First-principles data

We ran ωB97M-V//PBE0-D3(BJ) on the gas-phase reaction B(NH2)(NMe2)2 → B(NH2)(NMe2) + NMe2 (remark: not checked against measurements) and found that its bond dissociation enthalpy, ΔH_298 is 464.7 kJ mol⁻¹, its ΔG$_r$ at 298 K and 1 bar is 404 kJ mol⁻¹, its ΔG$_r$ at 500 K and 1 bar is 362 kJ mol⁻¹ and its ΔG$_r$ at 700 K and 1 bar is 322 kJ mol⁻¹.

We ran r2SCAN-D4//PBE0-D3(BJ) on the gas-phase reaction SiCl3(OSiMe3) → SiCl3 + OSiMe3 (remark: not checked against measurements) and found that its bond dissociation enthalpy, ΔH_298 is 535.7 kJ mol⁻¹.

When the gas-phase reaction Fe(CO)4 → Fe(CO)3 + CO is calculated with PBE0-D3(BJ) (remark: this method missed its lab check; a ground state's spin is unsure), the bond dissociation enthalpy, ΔH_298 is 141.5 kJ mol⁻¹ and the reaction entropy at a temperature of 298 K and a pressure of 1 bar is 157 J/(mol K).

We ran PBE0-D3(BJ) on the gas-phase reaction TaCl4(OSiH3) → TaCl4 + OSiH3 (remark: not checked against measurements) and found that its bond dissociation enthalpy, ΔH_298 is 435.7 kJ mol⁻¹ and its reaction entropy at a temperature of 298 K and a pressure of 1 bar is 170 J/(mol K).